DFT results

rev-vdW-DF2 gives WOBr* dissociation to WBr* + O* at the (110) surface of tungsten (remark: further bonds break past the saddle) a d(W–O) at the transition state for the bond being cleaved of 2.73 Å, a rigid-slab imaginary frequency at the first-order saddle point, given as a positive number of 34 cm-1, a net QTAIM charge on the adsorbate in the transition state of -1.43 e and a zero-point vibrational energy correction to the forward reaction barrier of -0.02 eV.